Relaxed structures from a DFT study of TiI4 adsorbed on Al-terminated γ-TiAl(110) precovered with 17.5 Al per nm²

They can include metastable forms and reference structures, such as a clean host or a free molecule. Learned potentials proposed many of the starting structures, and made any amorphous part.

A slab (Al72I4Ti37, net moment 0.8 μB), relaxed in rev-vdW-DF2 with the first 48 atoms held:
113
Lattice="12.1905 0 0 -4.0635 11.2331 0 0 0 27.5" pbc="T T F"
Al 0 1.404 6
Al 4.064 1.404 6
Al 8.127 1.404 6
Al 0 4.212 6
Al 4.064 4.212 6
Al 8.127 4.212 6
Al 0 7.021 6
Al 4.064 7.021 6
Al 8.127 7.021 6
Al 0 9.829 6
Al 4.064 9.829 6
Al 8.127 9.829 6
Ti 2.032 0 7.404
Ti 6.095 0 7.404
Ti 10.159 0 7.404
Ti 2.032 2.808 7.404
Ti 6.095 2.808 7.404
Ti 10.159 2.808 7.404
Ti -2.032 5.617 7.404
Ti 2.032 5.617 7.404
Ti 6.095 5.617 7.404
Ti -2.032 8.425 7.404
Ti 2.032 8.425 7.404
Ti 6.095 8.425 7.404
Al 0 1.404 8.808
Al 4.064 1.404 8.808
Al 8.127 1.404 8.808
Al 0 4.212 8.808
Al 4.064 4.212 8.808
Al 8.127 4.212 8.808
Al 0 7.021 8.808
Al 4.064 7.021 8.808
Al 8.127 7.021 8.808
Al 0 9.829 8.808
Al 4.064 9.829 8.808
Al 8.127 9.829 8.808
Ti 2.032 0 10.212
Ti 6.095 0 10.212
Ti 10.159 0 10.212
Ti 2.032 2.808 10.212
Ti 6.095 2.808 10.212
Ti 10.159 2.808 10.212
Ti -2.032 5.617 10.212
Ti 2.032 5.617 10.212
Ti 6.095 5.617 10.212
Ti -2.032 8.425 10.212
Ti 2.032 8.425 10.212
Ti 6.095 8.425 10.212
Al 0.003 1.402 11.615
Al 4.062 1.405 11.614
Al 8.125 1.409 11.615
Al 0 4.22 11.62
Al 4.063 4.219 11.621
Al 8.127 4.223 11.621
Al -0.003 7.026 11.63
Al 4.064 7.012 11.622
Al 8.131 7.026 11.63
Al -0.003 9.824 11.62
Al 4.063 9.831 11.618
Al 8.13 9.824 11.62
Ti 2.036 0.005 13.049
Ti 6.092 0.011 13.015
Ti 10.156 0.007 13.015
Ti 2.038 2.819 12.999
Ti 6.091 2.819 12.998
Ti 10.158 2.812 12.984
Ti 2.023 5.621 13.046
Ti 6.1 5.624 13.046
Ti 2.056 8.419 13.012
Ti 6.073 8.418 13.014
Ti -2.03 5.622 13.056
Ti -2.03 8.427 13.055
Al 0.004 1.393 14.342
Al 0.029 9.84 14.314
Al 8.103 9.84 14.313
Al 4.061 1.399 14.357
Al 8.124 1.406 14.383
Al -0.001 4.196 14.421
Al 4.068 4.212 14.429
Al 8.123 4.197 14.405
Al 0.024 7.027 14.385
Al 4.061 7 14.405
Al 8.107 7.028 14.386
Al 4.06 9.824 14.413
Al 6.094 0.024 15.816
Al 10.126 2.739 15.811
Al 2.04 2.837 15.817
Al 6.123 2.819 15.829
Al 6.032 8.322 15.847
Al 2.093 8.351 15.843
Al 6.094 11.202 15.816
Al 10.15 5.447 15.903
Al 6.086 5.549 15.905
Al 2.047 5.574 15.894
Al -2.029 8.29 15.877
Al -2.029 11.181 15.892
Al 0.129 9.749 17.049
Al 8.007 9.708 17.047
Al 0.01 1.511 17.213
Al 4.066 1.577 17.231
Al 8.123 1.353 17.305
Al 8.13 4.092 17.291
Al 0.006 4.168 17.28
Al 4.064 4.255 17.349
Al -0.005 6.923 17.29
Al 8.14 6.882 17.298
Al 4.06 7.021 17.349
Al 4.057 9.816 17.321
Ti -2.021 9.045 18.539
I -3.978 11.149 19.547
I -0.074 11.182 19.545
I -0.094 7.312 19.941
I 8.277 7.277 19.942

A slab (Al72I4Ti37), relaxed in rev-vdW-DF2 with the first 48 atoms held:
113
Lattice="12.1905 0 0 -4.0635 11.2331 0 0 0 27.5" pbc="T T F"
Al 0 1.404 6
Al 4.064 1.404 6
Al 8.127 1.404 6
Al 0 4.212 6
Al 4.064 4.212 6
Al 8.127 4.212 6
Al 0 7.021 6
Al 4.064 7.021 6
Al 8.127 7.021 6
Al 0 9.829 6
Al 4.064 9.829 6
Al 8.127 9.829 6
Ti 2.032 0 7.404
Ti 6.095 0 7.404
Ti 10.159 0 7.404
Ti 2.032 2.808 7.404
Ti 6.095 2.808 7.404
Ti 10.159 2.808 7.404
Ti -2.032 5.617 7.404
Ti 2.032 5.617 7.404
Ti 6.095 5.617 7.404
Ti -2.032 8.425 7.404
Ti 2.032 8.425 7.404
Ti 6.095 8.425 7.404
Al 0 1.404 8.808
Al 4.064 1.404 8.808
Al 8.127 1.404 8.808
Al 0 4.212 8.808
Al 4.064 4.212 8.808
Al 8.127 4.212 8.808
Al 0 7.021 8.808
Al 4.064 7.021 8.808
Al 8.127 7.021 8.808
Al 0 9.829 8.808
Al 4.064 9.829 8.808
Al 8.127 9.829 8.808
Ti 2.032 0 10.212
Ti 6.095 0 10.212
Ti 10.159 0 10.212
Ti 2.032 2.808 10.212
Ti 6.095 2.808 10.212
Ti 10.159 2.808 10.212
Ti -2.032 5.617 10.212
Ti 2.032 5.617 10.212
Ti 6.095 5.617 10.212
Ti -2.032 8.425 10.212
Ti 2.032 8.425 10.212
Ti 6.095 8.425 10.212
Al 0 1.397 11.622
Al 4.068 1.403 11.617
Al 8.127 1.406 11.622
Al -0.005 4.219 11.628
Al 4.066 4.199 11.618
Al 8.133 4.222 11.624
Al 0.005 7.019 11.625
Al 4.056 7.013 11.613
Al 8.125 7.021 11.621
Al 0.002 9.827 11.625
Al 4.053 9.838 11.614
Al 8.128 9.826 11.621
Ti 6.09 0 13.021
Ti 2.03 2.802 12.993
Ti 6.114 2.809 13.03
Ti 10.155 2.807 13
Ti 2.054 5.603 13.023
Ti 6.072 5.606 13.01
Ti -2.018 8.421 13.008
Ti 2.037 8.424 13.024
Ti 6.039 8.43 12.973
Ti -2.014 11.232 13.047
Ti 6.095 11.228 13.025
Ti -2.028 5.634 13.077
Al 8.056 7.024 14.314
Al -0.004 1.406 14.401
Al 4.088 1.402 14.366
Al 8.143 1.397 14.429
Al -0.005 4.218 14.409
Al 4.069 4.191 14.407
Al 8.158 4.24 14.383
Al 0.037 7.019 14.361
Al 4.068 7.018 14.427
Al 0.015 9.834 14.394
Al 4.045 9.835 14.399
Al 8.105 9.823 14.355
Al -2.13 8.375 15.729
Al 10.176 2.822 15.819
Al 2.025 2.86 15.806
Al 2.094 5.582 15.829
Al 6.073 5.557 15.826
Al 6.037 8.488 15.777
Al 2.006 11.227 15.84
Al 10.168 0.026 15.889
Al 2.094 0.083 15.868
Al 6.122 2.78 15.876
Al 2.06 8.422 15.871
Al -2.011 5.668 15.987
Al 7.871 7.025 17.093
Al -0.139 9.551 17.245
Al 8.13 1.335 17.318
Al 0.007 1.396 17.272
Al 4.07 1.63 17.252
Al 0.031 4.104 17.277
Al 8.202 4.059 17.336
Al 4.065 4.294 17.331
Al 4.1 7.041 17.333
Al 4.057 9.822 17.32
Al 8.236 9.821 17.314
Al 0.349 6.832 17.408
Ti -2.096 7.544 18.3
I 4.524 0.042 19.383
I 9.065 5.127 19.709
I -3.201 9.508 19.953
I 0.273 7.123 20.107

A slab (Al72I4Ti37, net moment 0.4 μB), relaxed in rev-vdW-DF2 with the first 48 atoms held:
113
Lattice="12.1905 0 0 -4.0635 11.2331 0 0 0 27.5" pbc="T T F"
Al 0 1.404 6
Al 4.064 1.404 6
Al 8.127 1.404 6
Al 0 4.212 6
Al 4.064 4.212 6
Al 8.127 4.212 6
Al 0 7.021 6
Al 4.064 7.021 6
Al 8.127 7.021 6
Al 0 9.829 6
Al 4.064 9.829 6
Al 8.127 9.829 6
Ti 2.032 0 7.404
Ti 6.095 0 7.404
Ti 10.159 0 7.404
Ti 2.032 2.808 7.404
Ti 6.095 2.808 7.404
Ti 10.159 2.808 7.404
Ti -2.032 5.617 7.404
Ti 2.032 5.617 7.404
Ti 6.095 5.617 7.404
Ti -2.032 8.425 7.404
Ti 2.032 8.425 7.404
Ti 6.095 8.425 7.404
Al 0 1.404 8.808
Al 4.064 1.404 8.808
Al 8.127 1.404 8.808
Al 0 4.212 8.808
Al 4.064 4.212 8.808
Al 8.127 4.212 8.808
Al 0 7.021 8.808
Al 4.064 7.021 8.808
Al 8.127 7.021 8.808
Al 0 9.829 8.808
Al 4.064 9.829 8.808
Al 8.127 9.829 8.808
Ti 2.032 0 10.212
Ti 6.095 0 10.212
Ti 10.159 0 10.212
Ti 2.032 2.808 10.212
Ti 6.095 2.808 10.212
Ti 10.159 2.808 10.212
Ti -2.032 5.617 10.212
Ti 2.032 5.617 10.212
Ti 6.095 5.617 10.212
Ti -2.032 8.425 10.212
Ti 2.032 8.425 10.212
Ti 6.095 8.425 10.212
Al -0.007 1.407 11.619
Al 4.065 1.393 11.617
Al 8.131 1.406 11.628
Al -0.005 4.215 11.622
Al 4.064 4.213 11.612
Al 8.132 4.209 11.621
Al -0.004 7.02 11.626
Al 4.062 7.031 11.617
Al 8.134 7.017 11.619
Al 0.001 9.828 11.623
Al 4.062 9.83 11.623
Al 8.127 9.829 11.617
Ti 2.017 0.002 13.011
Ti 6.103 0 13.034
Ti 2.05 2.799 12.989
Ti 6.079 2.795 13.016
Ti 2.047 5.63 13.016
Ti 6.079 5.626 12.991
Ti -2.03 8.434 13.023
Ti 2.024 8.426 13.033
Ti 6.109 8.423 13.008
Ti 6.094 11.225 13.025
Ti 10.163 2.808 13.064
Ti 10.154 5.617 13.063
Al 0.039 4.205 14.307
Al 8.089 4.221 14.308
Al 0.012 1.42 14.367
Al 4.05 1.387 14.383
Al 8.139 1.417 14.389
Al 4.063 4.212 14.399
Al -0.014 7.008 14.386
Al 4.077 7.037 14.383
Al 8.117 7.004 14.365
Al 0.005 9.836 14.422
Al 4.059 9.822 14.42
Al 8.127 9.828 14.442
Al 6.027 2.712 15.839
Al 2.047 2.803 15.781
Al 6.082 5.616 15.781
Al 2.097 5.711 15.838
Al 6.06 8.425 15.838
Al -1.997 11.227 15.842
Al 10.235 2.781 15.919
Al 10.089 5.63 15.921
Al -2.004 8.496 15.864
Al 2.05 8.467 15.892
Al 2.015 11.193 15.895
Al 6.068 11.153 15.865
Al 7.956 4.088 17.037
Al 0.178 4.325 17.039
Al 0.03 1.253 17.231
Al 8.097 7.173 17.227
Al 8.184 1.283 17.344
Al 4.034 1.429 17.319
Al 4.063 4.212 17.309
Al 4.094 6.995 17.318
Al -0.051 7.144 17.34
Al 4.068 9.759 17.323
Al 8.127 9.828 17.319
Al -0.003 9.897 17.325
Ti 10.17 4.175 18.496
I 7.768 5.716 19.529
I 0.374 2.651 19.553
I 8.81 1.953 19.904
I -0.67 6.424 19.888

A slab (Al72I4Ti37), relaxed in rev-vdW-DF2 with the first 48 atoms held:
113
Lattice="12.1905 0 0 -4.0635 11.2331 0 0 0 27.5" pbc="T T F"
Al 0 1.404 6
Al 4.064 1.404 6
Al 8.127 1.404 6
Al 0 4.212 6
Al 4.064 4.212 6
Al 8.127 4.212 6
Al 0 7.021 6
Al 4.064 7.021 6
Al 8.127 7.021 6
Al 0 9.829 6
Al 4.064 9.829 6
Al 8.127 9.829 6
Ti 2.032 0 7.404
Ti 6.095 0 7.404
Ti 10.159 0 7.404
Ti 2.032 2.808 7.404
Ti 6.095 2.808 7.404
Ti 10.159 2.808 7.404
Ti -2.032 5.617 7.404
Ti 2.032 5.617 7.404
Ti 6.095 5.617 7.404
Ti -2.032 8.425 7.404
Ti 2.032 8.425 7.404
Ti 6.095 8.425 7.404
Al 0 1.404 8.808
Al 4.064 1.404 8.808
Al 8.127 1.404 8.808
Al 0 4.212 8.808
Al 4.064 4.212 8.808
Al 8.127 4.212 8.808
Al 0 7.021 8.808
Al 4.064 7.021 8.808
Al 8.127 7.021 8.808
Al 0 9.829 8.808
Al 4.064 9.829 8.808
Al 8.127 9.829 8.808
Ti 2.032 0 10.212
Ti 6.095 0 10.212
Ti 10.159 0 10.212
Ti 2.032 2.808 10.212
Ti 6.095 2.808 10.212
Ti 10.159 2.808 10.212
Ti -2.032 5.617 10.212
Ti 2.032 5.617 10.212
Ti 6.095 5.617 10.212
Ti -2.032 8.425 10.212
Ti 2.032 8.425 10.212
Ti 6.095 8.425 10.212
Al 0.005 1.402 11.625
Al 4.055 1.396 11.613
Al 8.125 1.405 11.621
Al 0.002 4.21 11.625
Al 4.053 4.221 11.615
Al 8.128 4.209 11.621
Al 0.005 7.02 11.618
Al 4.063 7.022 11.622
Al 8.127 7.013 11.622
Al 0.002 9.815 11.618
Al 4.07 9.838 11.624
Al 8.122 9.835 11.628
Ti 2.037 2.807 13.024
Ti 6.039 2.813 12.974
Ti 10.173 2.804 13.008
Ti -2.013 5.614 13.046
Ti 2.026 5.617 13.021
Ti 6.095 5.611 13.025
Ti -2.033 8.418 12.993
Ti 2.051 8.425 13.03
Ti 6.092 8.423 13
Ti -2.01 11.219 13.022
Ti 2.008 11.222 13.007
Ti 10.163 0.017 13.078
Al 8.054 1.405 14.315
Al 0.037 1.401 14.362
Al 4.068 1.4 14.426
Al 0.015 4.217 14.395
Al 4.044 4.218 14.398
Al 8.105 4.205 14.356
Al 0.024 7.018 14.367
Al 4.079 7.012 14.43
Al 8.123 7.021 14.402
Al 0.005 9.807 14.406
Al 8.123 9.832 14.408
Al 4.093 9.854 14.382
Al 10.06 2.749 15.729
Al 6.036 2.87 15.776
Al 2.006 5.61 15.841
Al 6.112 8.433 15.82
Al -2.038 8.471 15.806
Al -1.968 11.194 15.829
Al 2.009 11.172 15.823
Al 2.06 2.804 15.872
Al 6.104 5.64 15.89
Al -1.97 5.691 15.866
Al 2.06 8.397 15.876
Al 10.178 0.042 15.988
Al 7.865 1.407 17.092
Al -0.144 3.93 17.245
Al 4.105 1.424 17.333
Al 4.056 4.204 17.321
Al 8.236 4.199 17.317
Al 4.066 6.95 17.319
Al 8.135 7.007 17.273
Al 0.007 7.244 17.252
Al 4.138 9.676 17.338
Al 8.16 9.716 17.276
Al 0.004 9.908 17.331
Al 0.343 1.212 17.4
Ti 10.089 1.917 18.303
I 0.445 5.655 19.385
I 4.992 10.739 19.716
I 8.978 3.875 19.96
I 0.275 1.499 20.1

A slab (Al72I4Ti37), relaxed in rev-vdW-DF2 with the first 48 atoms held:
113
Lattice="12.1905 0 0 -4.0635 11.2331 0 0 0 27.5" pbc="T T F"
Al 0 1.404 6
Al 4.064 1.404 6
Al 8.127 1.404 6
Al 0 4.212 6
Al 4.064 4.212 6
Al 8.127 4.212 6
Al 0 7.021 6
Al 4.064 7.021 6
Al 8.127 7.021 6
Al 0 9.829 6
Al 4.064 9.829 6
Al 8.127 9.829 6
Ti 2.032 0 7.404
Ti 6.095 0 7.404
Ti 10.159 0 7.404
Ti 2.032 2.808 7.404
Ti 6.095 2.808 7.404
Ti 10.159 2.808 7.404
Ti -2.032 5.617 7.404
Ti 2.032 5.617 7.404
Ti 6.095 5.617 7.404
Ti -2.032 8.425 7.404
Ti 2.032 8.425 7.404
Ti 6.095 8.425 7.404
Al 0 1.404 8.808
Al 4.064 1.404 8.808
Al 8.127 1.404 8.808
Al 0 4.212 8.808
Al 4.064 4.212 8.808
Al 8.127 4.212 8.808
Al 0 7.021 8.808
Al 4.064 7.021 8.808
Al 8.127 7.021 8.808
Al 0 9.829 8.808
Al 4.064 9.829 8.808
Al 8.127 9.829 8.808
Ti 2.032 0 10.212
Ti 6.095 0 10.212
Ti 10.159 0 10.212
Ti 2.032 2.808 10.212
Ti 6.095 2.808 10.212
Ti 10.159 2.808 10.212
Ti -2.032 5.617 10.212
Ti 2.032 5.617 10.212
Ti 6.095 5.617 10.212
Ti -2.032 8.425 10.212
Ti 2.032 8.425 10.212
Ti 6.095 8.425 10.212
Al -0.004 1.401 11.621
Al 4.068 1.403 11.624
Al 8.124 1.399 11.614
Al -0.004 4.213 11.624
Al 4.068 4.215 11.621
Al 8.13 4.217 11.614
Al 0.003 7.02 11.625
Al 4.056 7.009 11.63
Al 8.134 7.026 11.615
Al -0.002 9.829 11.625
Al 4.056 9.823 11.615
Al 8.135 9.84 11.63
Ti 2.032 2.807 12.96
Ti 6.127 2.809 13.002
Ti 10.127 2.806 13.003
Ti -2.033 5.619 13.017
Ti 6.111 5.619 13.021
Ti -2.019 8.438 13.028
Ti 2.018 8.41 13.028
Ti 6.095 8.424 12.966
Ti 2.033 11.229 13.017
Ti 6.08 11.229 13.021
Ti 2.046 0.024 13.101
Ti 2.017 5.591 13.101
Al -0.036 1.408 14.346
Al 4.1 4.207 14.346
Al 4.109 1.41 14.356
Al 8.121 1.401 14.415
Al -0.045 4.205 14.356
Al 8.133 4.214 14.415
Al -0.016 7.001 14.376
Al 4.073 7.022 14.398
Al 8.123 7.027 14.385
Al 0.016 9.847 14.376
Al 4.067 9.821 14.385
Al 8.118 9.826 14.398
Al 2.032 2.807 15.672
Al 6.09 0.027 15.826
Al 10.164 5.586 15.826
Al 6.095 8.423 15.774
Al 6.129 2.846 15.853
Al 10.125 2.767 15.853
Al 6.12 5.655 15.872
Al -2.079 8.37 15.858
Al 2.079 8.475 15.858
Al 6.07 11.191 15.872
Al 2.006 5.66 15.978
Al -2.006 11.187 15.979
Al 4.096 1.49 17.238
Al -0.032 4.123 17.239
Al -0.044 7.09 17.232
Al 0.044 9.756 17.231
Al -0.069 1.286 17.255
Al 8.119 1.409 17.327
Al 8.135 4.205 17.327
Al 4.132 4.327 17.256
Al 8.123 6.984 17.324
Al 4.12 7.126 17.258
Al 8.071 9.72 17.258
Al 4.069 9.863 17.324
Ti 2.031 2.806 18.346
I -0.669 5.961 19.564
I 0.668 10.886 19.564
I 0.615 1.186 20.026
I 3.45 4.422 20.026
